tetragonal Sr<sub>2</sub>HfTiO<sub>6</sub> [I4/m] | PBE (remark: doubtful) | m<sub>e</sub>*: 0.81 m₀
monoclinic Zn<sub>2</sub>GeSnN<sub>4</sub> [Pc] | PBE | m<sub>e</sub>*: 0.09 m₀